DFT (PBEsol) gives tetragonal Rh-Co compound RhCo8(100) (space group I4/mmm) (3.7 Å film) a net spin moment of 1.69 μB per atom. DFT (PBEsol) gives a (010) slab of orthorhombic BaAg2VS4 (barium silver vanadium sulfide) (space group I222) (10.5 Å film) a net spin moment of 0.12 μB per atom. HSE06 hybrid DFT gives the (110) surface of MnO2 (space group I4/m) (6.9 Å film) (remark: not the ground state) a net spin moment of 1.00 μB per atom. optB88-vdW gives hexagonal Y3MnAl3Ge2 (yttrium manganese aluminum germanide) (space group P-62m) (remark: not the ground state) a net spin moment of 0.17 μB per atom. TASK gives rhombohedral AlPrO3 a net spin moment of 0.40 μB per atom. r2SCAN meta-GGA gives monoclinic Co-Cu compound Co2Cu5(100) (space group C2/m) (8.2 Å film) a net spin moment of 0.53 μB per atom. r2SCAN meta-GGA gives tetragonal Rh-Co compound Rh8Co(001) (space group I4/mmm) (7.5 Å film) (remark: not the ground state) a net spin moment of 0.69 μB per atom. r2SCAN meta-GGA gives orthorhombic Hf-Ir-Co-In compound HfIrCoIn (space group Imm2) a net spin moment of 0.26 μB per atom. DFT (PBEsol) gives Cs2UI2Br4 (space group I4/mmm) a net spin moment of 0.22 μB per atom. DFT (PBEsol) gives monoclinic Co-Pt-Ni compound CoPt3Ni2(100) (space group C2/m) (19.4 Å film) a net spin moment of 0.73 μB per atom. TM predicts that rock-salt CrN(001) (18.2 Å film) (remark: not the ground state) has a net spin moment of 1.35 μB per atom. DFT-LDA predicts that tetragonal Fe-Pd-Ni compound Fe2PdNi(100) (space group I4/mmm) (9.0 Å film) has a net spin moment of 1.64 μB per atom. OFR2 predicts that tetragonal Ir-Co-Pt compound Ir2CoPt (space group P4mm) (remark: doubtful) has a net spin moment of 0.36 μB per atom. HSE12s gives rhombohedral Fe-Pt-Ni compound Fe2PtNi(11-20) (space group R-3m) (7.8 Å film) a net spin moment of 1.98 μB per atom. r2SCAN meta-GGA predicts that a slab cut parallel to the (001) plane of Ti5Ru6As (titanium ruthenium arsenide) (about 13 Å thick (on the ordered crystal's own axes), with Mn for the outermost Ti) has a net spin moment of 0.67 μB per atom. r2SCAN meta-GGA gives Mg2CrFeAl2O8 (space group Imm2) (remark: not the ground state) a net spin moment of 0.57 μB per atom. DFT (PBEsol) gives NiCuF6 (space group R-3) a net spin moment of 0.12 μB per atom. DFT (PBEsol) predicts that a (10-10) slab of trigonal Mn2Ga2Ge (manganese gallium germanide) (space group P-3m1) (3.5 Å film) has a net spin moment of 1.22 μB per atom. r2SCAN meta-GGA predicts that a (010) slab of orthorhombic AgCoF4 (silver cobalt fluoride) (space group Cmmm) (3.6 Å film) (remark: not the ground state) has a net spin moment of 0.67 μB per atom. HSE06 hybrid DFT gives a (010) slab of triclinic BaVSn2F8 (barium vanadium tin fluoride) (space group P-1) (16.5 Å film) a net spin moment of 0.25 μB per atom. r2SCAN+rVV10 predicts that tetragonal Co-Pd-Al compound Co4PdAl5(101) (space group P4/mmm) (5.5 Å film) has a net spin moment of 0.44 μB per atom. BEEF-vdW gives tetragonal Ni-Fe compound NiFe(110) (space group I4_1/amd) (9.9 Å film) a net spin moment of 1.73 μB per atom. PBEsol+SOC gives GdPd2In (space group Fm-3m) a net spin moment of 1.78 μB per atom. DFT (PBEsol) predicts that the (110) surface of CoAg3Zn4 (space group P4/mmm) (4.0 Å film) has a net spin moment of 0.17 μB per atom.